Computed values

Task: estimate the LDA result for Hf0.5Zr0.5O2:Ga (6.25 cat%) in the monoclinic P21/c phase with compensating V_O on 1.56% of sites (stress-free, one quasi-random Hf15Zr15Ga2O63 cell) (remark: not checked against measurements).
Answer: pseudocubic lattice parameter, shortest axis 5.068 Å, median of the three pseudocubic lattice parameters 5.130 Å and max(a_pc, b_pc, c_pc) 5.233 Å

Task: estimate the optB88-vdW//r²SCAN+rVV10 result for an inhibitor layer of (3-aminopropyl)triethoxysilane (bound by APTES + H* → SiC7H18NO2* + C2H6O) on amorphous SiO2 surface bearing 4.1 OH groups per nm² (1.45 nm² cell) (remark: r2SCAN+rVV10 missed its lab check on layers' densities and losses; one patch of a glass that a learned potential made; the slab has a lower form).
Answer: number of molecules per unit area at saturation (until sites run out or further molecules gain over 0.6 eV less than the first) 1.4 molecules per nm²

Q: What does RPA+rSE@PBEsol//r²SCAN+rVV10 give for HNMe2 adsorbed on hydroxylated α-Al2O3(0001), with 15.3 bridging OH per nm² (coverage 0.73 per nm², intact) (remark: not checked against measurements)?
A: The adsorption energy, negative when adsorption is favourable is -0.58 eV.

Q: What does RPBE//rev-vdW-DF2 give for Me-amd adsorbed on Al-terminated θ-CuAl2(001) (Me-amd: N,N'-dimethylacetamidinate) (remark: the same calculation in rev-vdW-DF2 missed its lab check)?
A: The formation energy relative to CH4(g), NH3(g) and H2(g) is 4.07 eV.

Task: estimate the rev-vdW-DF2 result for HCOO adlayer on the Ru(10-15) surface (1.35 nm² cell) (remark: a forced packing, past saturation).
Answer: φ (coverage 11.8 nm⁻²) 7.06 eV and mean Bader charge per adsorbate at 11.8 per nm² -0.49 e

Q: What does r²SCAN+rVV10 give for a single Mo adatom on a pseudomorphic Ru monolayer on Mo(110) (remark: this method missed its lab check on metal adatoms; the added element's arrangement is assumed)?
A: The energy of adsorption from the free atom (negative for stable adsorption) is -5.110 eV.

Task: estimate the harmonic transition-state theory on RPBE//rev-vdW-DF2 result for the reaction C2H6* → 2 CH3* on Si/Ti-terminated Ti5Si3(0001) (remark: the program warned about an electronic state; its magnetic state may differ from rev-vdW-DF2's; the reactant is unbound in this method, so this means little).
Answer: base-10 logarithm of the forward reaction rate constant in s⁻¹ at 200 °C -6.3, base-10 logarithm of the forward reaction rate constant in s⁻¹ at 300 °C -3.0 and base-10 logarithm of the forward reaction rate constant in s⁻¹ at 400 °C -0.7

Task: estimate the ωB97M-V/SMD//B3LYP-D4 with 12 explicit outer waters result for the aqueous equilibrium [VOF(OH)2] ⇌ [VO2F(OH)]⁻ + H⁺ (remark: this method missed its lab check; the method's mean absolute error on like measurements is 1.6 log units; a species often fell apart among outer waters).
Answer: pKa (25 °C) 0.2 and standard free energy of reaction (ΔG°_r, 25 °C) 1.1 kJ mol⁻¹

Task: estimate the rev-vdW-DF2 result for Ni(CH3)Cl adsorbed on the Al/Ni termination of NiAl(110).
Answer: Ni–Cl bond length in the adsorbate 2.18 Å

Task: estimate the HSE06 on r²SCAN geometries result for an O atom (bonded to 1 In, 1 Ga and 2 Zn; 2.94 Å from the defect) at interstitial H (charge -1; as H on metal; nearest metals In at 2.1 Å, In at 2.1 Å, Zn at 2.7 Å, Ga at 2.7 Å and In at 2.7 Å) in am-InGaZnO4 (remark: such values missed their lab check; a learned potential made the glass; usually not the lowest form at this charge; the sign means little, as η is near 1).
Answer: ¹⁷O NMR quadrupolar coupling parameter C_Q -1.55 MHz

Q: What does RPBE on r²SCAN+rVV10 geometries give for Fe single atom + V_S(top) + V_S(bottom), nearest pair, in free-standing 1T-HfS2 monolayer (remark: not checked against measurements; assumes that the spin changes freely)?
A: The permeation barrier across the sheet, referenced to the landing site is 1.67 eV.

Q: What does transition-state theory on r²SCAN+rVV10 (no better than guessing on published processes) give for the initial uptake of tetraisopropoxohafnium after the inhibitor bis(dimethylamino)dimethylsilane (100 Pa; a layer with a one-molecule gap in each cell wherever it stays) on bare Cu(111) versus amorphous SiO2 with 4.1 OH per nm² (precursor at 10 Pa) (remark: this method missed its lab check on sticking probabilities; first steps on ideal surfaces, not a film's selectivity; one patch of a glass that a learned potential made; the slab has a lower form; this approach missed its lab check on selectivity; uptake on Cu(111) may be too high; uptake on SiO2 may be too high)?
A: The log10 of the ratio of the uptake rate on Cu(111) to that on SiO2 at 150 °C is 0.0, the log10 of the ratio of the uptake rate on Cu(111) to that on SiO2 at 250 °C is 0.1 and the log10 of the ratio of the uptake rate on Cu(111) to that on SiO2 at 350 °C is 0.7.